Calculated properties

Crystal & Symmetry & Case & Functional & Remark & Result \\
\hline
silica & No. 14 & (001) in-plane biaxial strain of -3% & SevenNet-0+D3(BJ) (machine-learned potential) & doubtful & strain-induced change in total energy 4.492 meV atom⁻¹; average in-plane normal stress (+ tensile, − compressive) -1.665 GPa \\
tetragonal tungsten(VI) oxide & No. 130 & uniaxially strained by +1.5% along [001] & PET-OMAD-S (machine-learned potential) & - & strain-induced change in total energy 1.480 meV atom⁻¹; uniaxial stress (tension positive) 2.177 GPa \\
kesterite CZTSe & - & +1.5% shear deformation between [100] and [001] & PET-OMat-S (machine-learned potential) & - & strain-induced change in total energy 0.565 meV atom⁻¹; shearing stress (τ) 0.500 GPa \\
beta-GeO8P2Sr & - & (001) in-plane biaxial strain of +2.4% & SevenNet-l3i5 (machine-learned potential) & - & strain-induced change in total energy 9.193 meV atom⁻¹; average in-plane normal stress (+ tensile, − compressive) 4.702 GPa \\
AlFe3Pt12 & No. 123 & (001) in-plane biaxial strain of +0.75% & DFT-HSE06 & doubtful & strain-induced change in total energy 1.485 meV atom⁻¹; average in-plane normal stress (+ tensile, − compressive) 2.194 GPa \\
Ga2Hg2Sr & No. 129 & (110) in-plane biaxial strain of +2% & DFT-PBEsol & - & strain-induced change in total energy 5.508 meV atom⁻¹; average in-plane normal stress (+ tensile, − compressive) 1.849 GPa \\
AuPt2Sn4 & No. 166 & (0001) in-plane biaxial strain of +2% & PET-OMat-S (machine-learned potential) & - & strain-induced change in total energy 7.348 meV atom⁻¹; average in-plane normal stress (+ tensile, − compressive) 2.508 GPa \\
STe5Zn6 & No. 156 & (10-10) in-plane biaxial strain of -3% & Stillinger-Weber (force field) & - & strain-induced change in total energy 17.10 meV atom⁻¹; average in-plane normal stress (+ tensile, − compressive) -3.631 GPa \\
Hf2Ni2AlAs & I-42d & +1% uniaxial strain along [001] & r2SCAN+rVV10 & - & strain-induced change in total energy 1.081 meV atom⁻¹; uniaxial stress (tension positive) 2.078 GPa \\
Mg5Pd4Pt & No. 123 & +3.38% shear deformation between [100] and [001] & PET-OMAD-S (machine-learned potential) & - & strain-induced change in total energy 3.835 meV atom⁻¹; shearing stress (τ) 2.341 GPa \\
rhombohedral BiFeO3 & R3c & +3.6% shear strain between [0001] and [11-20] & MACE-MPA-0+D3(BJ) (machine-learned potential) & - & strain-induced change in total energy 2.542 meV atom⁻¹; shearing stress (τ) 1.761 GPa \\
Ba2O9SrTi3 & No. 8 & +3% shear deformation between [001] and [100] & DFT-PBEsol & - & strain-induced change in total energy 2.949 meV atom⁻¹; shearing stress (τ) 2.912 GPa \\
AsS3Tl3 & No. 160 & (0001) in-plane biaxial strain of -0.8% & vdW-DF-cx & - & strain-induced change in total energy 0.447 meV atom⁻¹; average in-plane normal stress (+ tensile, − compressive) -0.357 GPa \\
Ge2Mn2U & No. 139 & (001) in-plane biaxial strain of +3.6%, no out-of-plane cell relaxation & DFT-r2SCAN & doubtful & strain-induced change in total energy 24.59 meV atom⁻¹; average in-plane normal stress (+ tensile, − compressive) 5.664 GPa \\
Ti5Al & Cmmm & +0.8% biaxial strain in the (001) plane & DFT-PBEsol & - & strain-induced change in total energy 0.799 meV atom⁻¹; average in-plane normal stress (+ tensile, − compressive) 1.060 GPa \\
O7SSn4 & No. 146 & +3% shear deformation between [0001] and [1-100] & DFT-r2SCAN & - & strain-induced change in total energy 2.932 meV atom⁻¹; shearing stress (τ) 2.597 GPa \\
AuCs5O2Te & No. 123 & uniaxially strained by +0.75% along [001] & SevenNet-l3i5 (machine-learned potential) & - & strain-induced change in total energy 0.188 meV atom⁻¹; uniaxial stress (tension positive) 0.195 GPa \\
strontium metaniobate & No. 162 & (0001) in-plane biaxial strain of -2.4%, no out-of-plane cell relaxation & DFT-HSE06 & doubtful: two programs disagree under PBEsol & strain-induced change in total energy 21.35 meV atom⁻¹ \\
AgIr2Rh3 & No. 156 & uniaxially strained by -1.5% along [0001] & PET-MAD-S 1.6 (machine-learned potential) & - & strain-induced change in total energy 3.834 meV atom⁻¹; uniaxial stress (tension positive) -5.638 GPa \\
As2CdGaPd10 & No. 47 & (100) in-plane biaxial strain of +1% & PET-OMAD-S (machine-learned potential) & - & strain-induced change in total energy 1.742 meV atom⁻¹; average in-plane normal stress (+ tensile, − compressive) 1.747 GPa \\
Cu2O4Sr & No. 88 & +3.6% shear deformation between [110] and [001] & DFT-r2SCAN & - & strain-induced change in total energy 2.365 meV atom⁻¹; shearing stress (τ) 1.726 GPa \\
ZnGa2SnO6 & R3 & +3% uniaxial strain along [11-20] & PET-MAD-S 1.6 (machine-learned potential) & - & strain-induced change in total energy 6.899 meV atom⁻¹; uniaxial stress (tension positive) 7.100 GPa \\
Cs2Hg2Br2I3Cl & Pm & +1.6% uniaxial strain along [001], other dimensions held & DFT-PBEsol & - & strain-induced change in total energy 0.087 meV atom⁻¹; uniaxial stress (tension positive) 0.072 GPa \\
Hf4S2Se10TiZr & No. 1 & (001) in-plane biaxial strain of +3% & rev-vdW-DF2 & - & strain-induced change in total energy 9.926 meV atom⁻¹; average in-plane normal stress (+ tensile, − compressive) 2.110 GPa \\
Cu4GaY5 & No. 123 & uniaxially strained by -1.2% along [001] & DFT-PBEsol & doubtful & strain-induced change in total energy 1.018 meV atom⁻¹ \\
Cu3Au-type Pt3Sn & - & uniaxially strained by -1% along [111] & PET-OMAD-S (machine-learned potential) & - & strain-induced change in total energy 0.949 meV atom⁻¹; uniaxial stress (tension positive) -1.902 GPa \\
Fe3Pd3Mn2 & Pmmm & -1.6% biaxial strain in the (001) plane & PET-OMat-S (machine-learned potential) & not the ground state & strain-induced change in total energy 5.479 meV atom⁻¹; average in-plane normal stress (+ tensile, − compressive) -4.076 GPa \\
Nb3Ru & No. 63 & (001) in-plane biaxial strain of +2% & PET-OMAD-S (machine-learned potential) & - & strain-induced change in total energy 10.02 meV atom⁻¹; average in-plane normal stress (+ tensile, − compressive) 4.831 GPa \\
SeSn3Te2 & No. 164 & uniaxially strained by -0.5% along [0001] & LAK & - & strain-induced change in total energy 0.128 meV atom⁻¹; uniaxial stress (tension positive) -0.237 GPa \\
Ce2O2Cl5 & Cmmm & -2.25% biaxial strain in the (010) plane, other dimensions held & SevenNet-l3i5 (machine-learned potential) & - & strain-induced change in total energy 10.66 meV atom⁻¹; average in-plane normal stress (+ tensile, − compressive) -2.634 GPa \\
MoNbS6Ti & No. 156 & (0001) in-plane biaxial strain of -1% & r2SCAN+D3(BJ) & - & strain-induced change in total energy 3.085 meV atom⁻¹; average in-plane normal stress (+ tensile, − compressive) -2.617 GPa \\
Bi4InSe7 & No. 164 & (0001) in-plane biaxial strain of -2% & GFN1-xTB (tight binding) & - & strain-induced change in total energy 4.216 meV atom⁻¹; average in-plane normal stress (+ tensile, − compressive) -1.285 GPa \\